* MnP-type nickel monosilicide (#62), r2SCAN structure, axes b < a < c: DFT (r2SCAN) ballistic-limit conductance per cross-sectional area, current crossing the (001) plane 0.510 ×10¹⁵ S/m², ballistic-limit conductance per cross-sectional area, current crossing the (100) plane 0.641 ×10¹⁵ S/m², ballistic-limit conductance per cross-sectional area, current crossing the (010) plane 0.564 ×10¹⁵ S/m², ballistic-limit conductance per cross-sectional area, current crossing the (110) plane 0.605 ×10¹⁵ S/m², ballistic-limit conductance per cross-sectional area, current crossing the (101) plane 0.624 ×10¹⁵ S/m², ballistic-limit conductance per cross-sectional area, current crossing the (011) plane 0.563 ×10¹⁵ S/m²
* CsCl-type ruthenium monosilicide: hybrid DFT (HSE06) (remark: not checked against measurements) ballistic-limit conductance per cross-sectional area, current crossing the (001) plane 0.436 ×10¹⁵ S/m², ballistic-limit conductance per cross-sectional area, current crossing the (110) plane 0.437 ×10¹⁵ S/m², ballistic-limit conductance per cross-sectional area, current crossing the (111) plane 0.441 ×10¹⁵ S/m², orientation-averaged ballistic conductance per unit area 0.437 ×10¹⁵ S/m²
* C₂NiSc (#129), r2SCAN structure: DFT (r2SCAN) ballistic-limit conductance per cross-sectional area, current crossing the (001) plane 0.564 ×10¹⁵ S/m², ballistic-limit conductance per cross-sectional area, current crossing the (100) plane 0.536 ×10¹⁵ S/m², ballistic-limit conductance per cross-sectional area, current crossing the (110) plane 0.567 ×10¹⁵ S/m², ballistic-limit conductance per cross-sectional area, current crossing the (101) plane 0.555 ×10¹⁵ S/m², ballistic-limit conductance per cross-sectional area, current crossing the (111) plane 0.569 ×10¹⁵ S/m²
* LaNb₂O₇Rb₂ (#63), r2SCAN structure, axes c < b < a: DFT (r2SCAN) ballistic-limit conductance per cross-sectional area, current crossing the (001) plane 0.199 ×10¹⁵ S/m², ballistic-limit conductance per cross-sectional area, current crossing the (100) plane 0.00192 ×10¹⁵ S/m², ballistic-limit conductance per cross-sectional area, current crossing the (010) plane 0.193 ×10¹⁵ S/m², ballistic-limit conductance per cross-sectional area, current crossing the (110) plane 0.187 ×10¹⁵ S/m², ballistic-limit conductance per cross-sectional area, current crossing the (101) plane 0.193 ×10¹⁵ S/m², ballistic-limit conductance per cross-sectional area, current crossing the (011) plane 0.191 ×10¹⁵ S/m²